compound	symmetry	functional	remark	result
calcium magnesium nickel oxide (CaMg14NiO16)	Pmmm	r2SCAN+U	-	gap slope with pressure 6.0 meV/GPa; calculated gap slope with log volume -0.98 eV; log moment slope with log volume 0.02; hydrostatic bulk modulus 163 GPa
BaTbAgS3	C2/m	r2SCAN+rVV10	4f levels left out	gap slope with pressure -48.4 meV/GPa; calculated gap slope with log volume 3.11 eV; calculated least direct gap slope with log volume 3.01 eV; hydrostatic bulk modulus 64.2 GPa
BaSi2O5	Pnma	r2SCAN	-	gap slope with pressure 114 meV/GPa; calculated gap slope with log volume -4.24 eV; calculated least direct gap slope with log volume -4.12 eV; hydrostatic bulk modulus 37.3 GPa
BaAg2SnTeS3	P1	r2SCAN+rVV10	-	gap slope with pressure -48.5 meV/GPa; calculated gap slope with log volume 1.45 eV; hydrostatic bulk modulus 29.9 GPa
RhSbSe	P2_13	r2SCAN	-	gap slope with pressure 9.2 meV/GPa; calculated gap slope with log volume -1.12 eV; calculated least direct gap slope with log volume -0.98 eV; hydrostatic bulk modulus 123 GPa
BaCsLiO7P2	P2_1/c	r2SCAN	-	gap slope with pressure 109 meV/GPa; calculated gap slope with log volume -4.00 eV; calculated least direct gap slope with log volume -4.00 eV; hydrostatic bulk modulus 36.6 GPa
strontium calcium vanadium oxide (Sr2CaV2O8)	R-3m	r2SCAN	-	gap slope with pressure 9.9 meV/GPa; calculated gap slope with log volume -0.90 eV; calculated least direct gap slope with log volume -1.23 eV; hydrostatic bulk modulus 90.7 GPa
Ba2FeS5Sb	Pnma	r2SCAN+rVV10	-	gap slope with pressure -38.6 meV/GPa; calculated gap slope with log volume 1.29 eV; calculated least direct gap slope with log volume 1.25 eV; log moment slope with log volume 0.13; hydrostatic bulk modulus 33.4 GPa